Simulation summary

Crystal  Symmetry  System  Method  Result
ZnGa3ON3  P1  -  r²SCAN+rVV10  ΔE_f -0.92 eV per atom
orthorhombic Zr3TiO8  No. 42  non-spin-polarized  r2SCAN  theoretical smallest direct band-gap energy E_g,dir 3.95 eV
norbergite-type Fe3BO6  -  -  r²SCAN+U  magnetization M 0.00 μ_B/atom
hexagonal Zn2AlO2N  No. 186  -  the study of doping limits (r²SCAN, against HSE06's band edges)  VBM-referenced Fermi energy at the hole-doping limit 2.22 eV; n-type Fermi-level limit below E_C 0.19 eV; lower of the n-type and p-type doping limits 0.19 eV
cubic ErZr3Ir2  No. 227  -  r2SCAN  K_0 115 GPa
Ba2Mg3Si4  C2/m  -  r2SCAN  magnetization M 0.00 μ_B/atom
barite-type barium selenate  -  -  G0W0@r²SCAN  theoretical direct–fundamental quasiparticle gap difference (G₀W₀, electron–hole interaction neglected) 0.03 eV
trigonal Zr2Cl  No. 164  -  r2SCAN  ΔE_f -0.63 eV per atom